- gaseous ZrO(OH)2⁺, doublet, cation of: dihydroxooxozirconium: ωB97X-D3(BJ) min. Zr-O distance (centre to ligand) 1.865 angstrom, longest center-to-ligand Zr–O distance 1.945 angstrom, smallest O–Zr–O valence angle 108 °, max. bond angle O-Zr-O 119 °
- gaseous ZrO(OH), name: hydroxooxozirconium: ωB97X-D3(BJ) min. Zr-O distance (centre to ligand) 1.731 angstrom, longest center-to-ligand Zr–O distance 1.940 angstrom, bond angle ∠(O–Zr–O) 110 °